Calculated properties

LiPtGa [P6_3/mmc, #194]; r²SCAN; formation energy: -0.73 eV/atom